Simulation summary

HSE06@PBE run on In3AlGa2Se6, 2D sheet, under an in-plane biaxial strain of +2.4% finished: calculated smallest direct gap = 2.182 eV
vdW-DF-C09 run on 6H-SiC, initial structure: P63mc finished: calculated smallest direct gap = 3.081 eV; vs experiment: SiC (cubic, F-43m): smallest direct gap 6.0 eV (300 K)
HSE06 hybrid DFT run on Cs2NaScBr6 (Fm-3m), on the lattice of Cs2NaScI6 finished: calculated smallest direct gap = 4.636 eV
r2SCAN+D3(BJ) run on MgCdPI (P3m1, trigonal), -0.5% isotropic strain within the (0001) plane finished: calculated smallest direct gap = 0.838 eV
r2SCAN0 run on Zr3TiS4Se4 (P3m1, trigonal) (remark: doubtful: the step to a band edge, which was taken from another method's bands, may not hold here) finished: calculated smallest direct gap = 1.789 eV
GLLB-SC run on aphthitalite (K3NaS2O8), at a pressure of 2.5 GPa finished: calculated smallest direct gap = 10.36 eV
HSE03 run on YScInN3 (I4mm) finished: calculated smallest direct gap = 1.539 eV
HSE06@PBE run on RbNaSe (F-43m, cubic) finished: calculated smallest direct gap = 2.751 eV
r2SCAN+D3(BJ) run on Ga6Al2TeSe7 (P3m1), at 2 GPa finished: calculated smallest direct gap = 1.148 eV
HSE06 hybrid DFT run on ZnTlGaO4 (R3m) finished: calculated smallest direct gap = 1.929 eV
HSE06 hybrid DFT run on NaBiTe2 (R-3m) finished: calculated smallest direct gap = 1.822 eV
vdW-DF-C09 run on Y2ScGaAlN5 (Cm), -1.5% uniaxial strain along [100] finished: calculated smallest direct gap = 1.467 eV
HSE06@PBE run on Sb2AsPO8, sheet finished: calculated smallest direct gap = 5.048 eV
PBE0@PBE run on ordered GaP0.5As0.5 (Cm, monoclinic) finished: calculated smallest direct gap = 2.128 eV; vs experiment: GaP0.5As0.5 (alloy, F-43m): smallest direct gap 2.04 eV (polycrystal, 1e+17 carriers per cm³, 300 K, electroreflectance)
HSE06@PBE run on Ge3Hf3N8 (P-6) finished: calculated smallest direct gap = 2.732 eV
HSE06@PBE run on HfMoO5 (C2/m, monoclinic) finished: calculated smallest direct gap = 3.658 eV
DFT (PBE) run on RbKPtI6 (F-43m, cubic) finished: calculated smallest direct gap = 0.279 eV
DFT (PBEsol) run on Zn6S2Se3Te (P3m1, trigonal) finished: calculated smallest direct gap = 0.261 eV
GFN1-xTB (tight binding) run on SnSi4C5 (P3m1) finished: calculated smallest direct gap = 2.641 eV
PBE+D3(BJ) run on ordered AlSe0.75S0.25 (P3m1, trigonal) finished: calculated smallest direct gap = 2.195 eV
PBE0 run on KScHf2O6 (Amm2) finished: calculated smallest direct gap = 6.258 eV
HSE06 hybrid DFT run on LiGaMo2O8 (P-1, triclinic), -2.4% isotropic strain within the (010) plane finished: calculated smallest direct gap = 4.798 eV
DFT (PBEsol) run on TaNb2AsO10 (Pm), at 8 GPa finished: calculated smallest direct gap = 0.879 eV
DFT (PBE) run on Ti3GeO8 (Immm, orthorhombic) finished: calculated smallest direct gap = 1.380 eV